According to GGA-PBEsol, the B$_{\mathrm{C}}$ defect (next to 6 Mo) in trigonal NbMo$_3$C$_2$N$_2$ (P3m1, #156) (1 out of 8) (remark: doubtful: it includes the strain energy of another functional's geometry) has a substitution energy of 0.25 eV.
At the GGA-PBE level, the (11-20) surface of TaNbN2 (P-6m2) (8.9 Å film) shows a work function of 4.02 eV.
According to LDA, the (110) surface of MnCuZn2 (P4/mmm) (3.8 Å film) (remark: doubtful: it includes the strain energy of another functional's geometry) has a surface energy of 2.25 J/m².
At the GGA-PBE level, a (11-20)-oriented hexagonal HfMoN$_2$ surface (P-6m2, #187) (d$_{slab}$ = 3.6 Å) shows a density of states within about 0.2 eV of the Fermi level of 0.614 states/eV per atom.
At the r²SCAN level, the (100) facet of petříčekite (copper diselenide) (d$_{slab}$ = 12.7 Å) shows a work function of 5.23 eV.
According to GGA-PBE, a (11-20)-oriented trigonal PtNiCuAl$_2$ surface (P3m1, #156) (d$_{slab}$ = 8.1 Å) (remark: doubtful: it includes the strain energy of another functional's geometry) has a surface energy of 1.41 J/m².
According to PET-OMat-S+D3(BJ) (machine-learned potential), a (110)-oriented tetragonal AIS surface (d$_{slab}$ = 6.2 Å) has a surface energy of 0.56 J/m².
At the GGA-PBEsol level, a (111)-oriented L12 NbZn$_3$ surface (d$_{slab}$ = 4.5 Å) (remark: doubtful: it includes the strain energy of another functional's geometry) shows a surface energy of 1.75 J/m².
According to PET-OMat-S (machine-learned potential), a (10-10)-oriented C14 ScMn$_2$ surface (P6$_3$/mmc, #194) (d$_{slab}$ = 12.6 Å) has a surface energy of 1.76 J/m².
At the HSE06@PBE level, the neutral V$_{\mathrm{Be}}$ defect (site 1 of 3) in monoclinic MgBe$_3$O$_4$ (Cm, #8) (simulation box of 32 atoms) shows a calculated widest gap near the Fermi level of 4.436 eV, a calculated gap between filled and empty levels of 0.294 eV, a net spin moment of the cell of 2 μB and a largest spin moment on one atom of 0.311 μB.
According to LDA, a (110)-oriented chalcopyrite ZGP surface (I-42d, #122) (d$_{slab}$ = 7.8 Å) (remark: doubtful: it includes the strain energy of another functional's geometry) has a surface energy of 0.98 J/m².
At the rev-vdW-DF2 level, a sheet of Ge2SSe (Pmc21) (1 layer) shows a formation energy of -0.19 eV per atom.
At the PET-OMat-S (machine-learned potential) level, a (001)-oriented monoclinic FePtSi$_2$ surface (P2$_1$, #4) (d$_{slab}$ = 14.0 Å) shows a surface energy of 1.32 J/m².
At the GGA-PBE level, monoclinic SnPb$_2$CdZnSe$_5$ (Cm, #8) shows a mean electron effective mass of 0.18 electron masses.
According to SevenNet-0 (machine-learned potential), a (001)-oriented tetragonal Ta$_4$N$_5$ surface (I4/m, #87) (d$_{slab}$ = 6.4 Å) has a surface energy of 1.25 J/m².
According to PBE+D3(BJ), a (001)-oriented alpha-cristobalite silicon dioxide surface (d$_{slab}$ = 21.1 Å) (remark: doubtful: it includes the strain energy of another functional's geometry) has a surface energy of 2.09 J/m². Experiment gives SiO2 (phase not stated) a mean surface energy of 0.287 J/m² (surface free energy in vacuo).
According to PBE+D3(BJ), a (11-20)-oriented rhombohedral ordered AlAs$_{0.25}$Sb$_{0.75}$ surface (R3m, #160) (d$_{slab}$ = 4.3 Å) has a calculated smallest direct gap of 1.710 eV.
According to PBEsol+D3, a two-dimensional structure of Bi$_5$SbTe$_3$Se$_6$ (remark: doubtful) has an ionization potential of 5.43 eV.
According to PET-OMat-S+D3(BJ) (machine-learned potential), trigonal ordered InSe$_{0.5}$S$_{0.5}$ (P-3m1, #164) has a formation energy of -0.54 eV per atom.
At the GGA-PBEsol level, trigonal Ru$_2$Co$_5$Ge$_2$Si$_2$ (P3m1, #156) shows a lattice constant a of 3.932 Å and a lattice constant c of 10.13 Å.
At the LDA level, a (100)-oriented tetragonal strontium titanium oxide surface (I4/mcm, #140) (d$_{slab}$ = 11.0 Å) shows an electron affinity of 4.11 eV. In experiments on SrTiO3 (perovskite, Pm-3m), the electron affinity is 4.1 eV.
At the GGA-PBEsol level, a (11-20)-oriented hexagonal KCaCO$_3$F surface (P-6m2, #187) (d$_{slab}$ = 12.7 Å) shows a mean distance to the nearest neighbour of 1.762 Å, a distance between the film's outermost nuclei of 12.23 Å and a shortest distance between two atoms of 1.266 Å.
According to HSE06, a slab model of the (110) surface of indium(III) phosphide (approximately 8 Å thick, with N on the outermost P sites) (remark: doubtful: the step to a band edge, which was taken from another method's bands, may not hold here) has an electron affinity of 4.85 eV.
At the optB88-vdW level, triclinic AlGe$_{10}$Si (P1, #1) (small pair separation) shows a calculated gap between filled and empty levels of 0.000 eV.